LDA (VWN) gives Al6WTi (C2/m) (uniaxial strain ∥ [100]: +1%) a calculated band gap Eg of 0.0 eV.
MACE-MPA-0 (machine-learned potential) predicts that CsGeSbBr6 (P312) has a lowest zone-center optical phonon frequency (negative if imaginary) of -37.64 1/cm.
PET-OMat-S (machine-learned potential) predicts that Sn3In3Pd4 (P2/c) has a lowest zone-center optical phonon frequency (negative if imaginary) of 34.14 1/cm.
PET-OMat-S (machine-learned potential) predicts that VNaBr6 (F-43m) (remark: without LO-TO splitting) has a highest Γ-point phonon frequency of 207 1/cm.
BLYP gives La2Mn2Al2C (C2/m) (remark: doubtful: it includes the strain energy of another functional's geometry) a formation energy of -0.3 eV/atom.
r2SCAN+rVV10 predicts that ScHSSe (Cmc2_1) (+3% (010) biaxial strain) has a strain energy of 12.54 meV/atom and a ⟨σ∥⟩ (tension positive) of 3.010 GPa.
PBEsol+DMFT predicts that Ti6O (P-31m) (uniaxial strain ∥ [0001]: +2%) has a largest screened d-shell local moment in the paramagnetic phase of 0.127 μB, a largest equal-time local magnetic moment of any d shell of 1.651 μB and an effective mass enhancement of 1.257.
r2SCAN gives LaTaO4 (lanthanum tantalate) (Pbca) (-2.4% (001) biaxial strain) a conduction-band effective mass of 0.57 m_e.
BLYP predicts that TiCoPtAl (F-43m) has a DOS near EF (about ±0.2 eV) of 0.748 states/eV per atom, a ⟨vF⟩ of 2.175 10⁵ m/s, a spin polarization P close to the Fermi level of -10.29 % and a largest single-site spin moment (m_max) of 1.326 μB.
MS-B86bl predicts that Mo3TiAs8 (Pm) has a DOS near EF (about ±0.4 eV) of 0.417 states/eV per atom.
HSE06 gives Zn2CdMg2Se5 (I-4m2) (uniaxial strain ∥ [100]: +1.2%) a volume per atom of 26 Å³/atom.
PBEsol gives Na2ScAsSe2S2 (P2/m) a harmonic mean of the directional hole effective masses of 0.371 m_e.
PBEsol+DMFT predicts that gamma-molybdenum monocarbide has a largest screened d-shell local moment in the paramagnetic phase of 0.061 μB, a largest equal-time local magnetic moment of any d shell of 1.705 μB and an effective mass enhancement of 1.062.
HSE06 predicts that GeSb6S10 (R-3m) (external pressure of 0.5 GPa) has a calculated band gap Eg of 0.7 eV.
LDA predicts that CdPt2Cr (P4/mmm) has a DOS near EF (about ±0.4 eV) of 0.696 states/eV per atom and a largest single-site spin moment (m_max) of 1.625 μB.
HSE06 gives Au7Co (I4/mmm) a net magnetization of 0.0 μB/atom.